We ran SOGGA on Pb$_{2}$CdSnS$_{4}$ (P2/m, No. 10) and found that its volume is 23.2 Å³ per atom.

We ran DFT-PBEsol on CsRbAg2Cd2Se4 (P-4m2) (2 + 2 superlattice) and found that its volume is 27.1 Å³ per atom.

When Zr$_{4}$TeSe (C2/m, No. 12) is calculated with DFT-HSE06, the volume is 22.9 Å³ per atom.

We ran DFT-HSE06 on Hf$_{3}$Sn (Pm$\bar{3}$n, No. 223) and found that its volume is 21.8 Å³ per atom.

We ran DFT (LDA) on AgAu (Pm-3m) (1 + 1 superlattice) and found that its volume is 16.5 Å³ per atom.

When MoCo$_{2}$Ga (I4/mmm, No. 139) is calculated with PET-OMat-S (machine-learned potential), the volume is 12.5 Å³ per atom.

We ran WC on CdHgS$_{2}$ (P4/mmm, No. 123) (periodic 1/1 multilayer) and found that its volume is 20.1 Å³ per atom.

We ran PET-OMAD-S (machine-learned potential) on Cu3Ru3Ir2 (P-6m2) (1 + 1 superlattice) and found that its volume is 12.9 Å³ per atom.

When Ge$_{2}$InGaBi$_{2}$Se$_{2}$ (P3m1, No. 156) (periodic 1/1 multilayer) is calculated with HSE06+D3, the volume is 29.8 Å³ per atom.

We ran DFT-PBEsol on PdCd2Cu2Au2 (Pm) (2 + 2 superlattice) and found that its volume is 16.7 Å³ per atom.

We ran DFT-HSE06 on Pd2AuZn (P4/mmm) and found that its volume is 15.4 Å³ per atom.

We ran DFT-r2SCAN on zincblende gallium bismuthide (F$\bar{4}$3m, No. 216) and found that its volume is 32.0 Å³ per atom.

We ran PET-MAD-S 1.6 (machine-learned potential) on Mo$_{3}$W$_{3}$Ge$_{2}$ (R$\bar{3}$, No. 148) (periodic 2/2 multilayer) and found that its volume is 15.2 Å³ per atom.

We ran PET-OMat-S (machine-learned potential) on BaSb$_{2}$ (P2$_{1}$/m, No. 11) and found that its volume is 36.4 Å³ per atom.

When CrPt (P4/mmm) is calculated with MACE-MPA-0 (machine-learned potential), the volume is 14.4 Å³ per atom.

We ran DFT-HSE06 on Ti$_{3}$S (Cmcm, No. 63) and found that its volume is 14.8 Å³ per atom.